Computed values

According to r²SCAN, Sr₂Rh₃O₈ [C2/m, No. 12] has an average net Bader charge per Sr atom of 1.65 e, an average net Bader charge per Rh atom of 1.59 e and an average net Bader charge per O atom of -1.01 e.